First-principles data

MACE-MPA-0 (machine-learned potential) predicts that the (100) facet of MoWSi4 (space group C2/m) (11.7 Å film) has a surface energy of 2.2 J m-2.

r²SCAN+D4 predicts that the (100) facet of Ga3NAs2 (space group Imm2) (3.7 Å film) (remark: doubtful: it includes the strain energy of another functional's geometry) has a surface energy of 0.6 J m-2.

PET-MAD-S 1.6 (machine-learned potential) predicts that the (010) surface of TaMo (space group Cmmm) (14.0 Å film) has a surface energy of 2.6 J m-2.

GGA-PBEsol gives the (11-20) facet of AlBN2 (space group P3m1) (8.6 Å film) a surface energy of 1.1 J m-2.

MACE-MPA-0 (machine-learned potential) predicts that the (001) facet of cubic CsO4Cl (12.1 Å film) has a surface energy of 0.1 J m-2.

MACE-MPA-0 (machine-learned potential) predicts that the (100) facet of FeW2B2 (space group Immm) (9.5 Å film) has a surface energy of 4.0 J m-2.

PET-OMAD-S (machine-learned potential) gives the (0001) facet of GaInO3 (space group R-3) (18.8 Å film) a surface energy of 1.2 J m-2.

r²SCAN gives the (100) facet of MnP (space group Pnma) (10.3 Å film) (remark: doubtful: it includes the strain energy of another functional's geometry) a surface energy of 2.2 J m-2.

GGA-PBE gives the (11-20) surface of Hg5Se2Te3 (space group R3m) (6.9 Å film) a surface energy of 0.1 J m-2.

GGA-PBE predicts that the (010) facet of CdSb-type ZnAs (11.0 Å film) has a surface energy of 0.5 J m-2.

MACE-MPA-0 (machine-learned potential) gives the (001) surface of Cu3Al2 (space group C2/m) (12.9 Å film) a surface energy of 1.4 J m-2.

GGA-PBE predicts that the (001) facet of Au4Ti (space group I4/m) (4.0 Å film) (remark: doubtful: it includes the strain energy of another functional's geometry) has a surface energy of 1.4 J m-2.

PET-OMat-S (machine-learned potential) predicts that the (11-20) surface of GeSnC2 (space group R3m) (6.8 Å film) has a surface energy of 0.7 J m-2.

PET-OMat-S (machine-learned potential) predicts that the (11-20) facet of VN (space group P63mc) (7.4 Å film) has a surface energy of 1.3 J m-2.

r²SCAN predicts that the (110) surface of TaC (space group F-43m) (10.2 Å film) (remark: doubtful: it includes the strain energy of another functional's geometry) has a surface energy of 2.4 J m-2. As measured, TaC (phase not stated) has a mean surface energy of 1.29 J/m² (1373 K).

PET-OMat-S (machine-learned potential) gives the (100) surface of CsCNS (space group Pnma) (4.0 Å film) a surface energy of 0.1 J m-2.

PBE+D3 gives the (11-20) surface of HgZnTe2 (space group P3m1) (8.9 Å film) (remark: doubtful: it includes the strain energy of another functional's geometry) a surface energy of 0.3 J m-2.

GGA-PBEsol gives the (10-10) facet of wurtzite CdTe (space group P63mc) (11.9 Å film) a surface energy of 0.2 J m-2.

GGA-PBE gives the (001) facet of TaLuO4 (space group P2/c) (10.5 Å film) a surface energy of 1.3 J m-2.

GGA-PBEsol predicts that the (10-10) facet of AgLiF2 (space group R-3m) (4.3 Å film) has a surface energy of 0.7 J m-2.

GGA-PBEsol gives the (100) facet of TiSi (space group Cmmm) (5.4 Å film) a surface energy of 1.8 J m-2.

LAK gives the (100) surface of Ga2SeS (space group Pmn21) (9.3 Å film) (remark: doubtful: it includes the strain energy of another functional's geometry) a surface energy of 0.6 J m-2.

GGA-PBE predicts that the (100) facet of LaSH (space group P4/nmm) (8.1 Å film) has a surface energy of 0.9 J m-2.

PBE+D3(BJ) predicts that the (111) facet of 3C-Ag (9.6 Å film) has a surface energy of 1.3 J m-2. In the lab, Ag (Fm-3m) shows a mean surface energy of 1.14 J/m² (crystal-vapor).